Computed values

1. double perovskite Cs$_2$AgAsBr$_6$: r2SCAN+rVV10 electron density-of-states effective mass 0.67 m₀, electron effective mass in the lightest direction 0.27 m₀, electron effective mass in the heaviest direction 0.27 m₀, CB to CB+1 separation ΔE at the CBM k-point 2.52 eV, m*$_{DOS}$,h 1.02 m₀, smallest principal effective mass of holes 0.37 m₀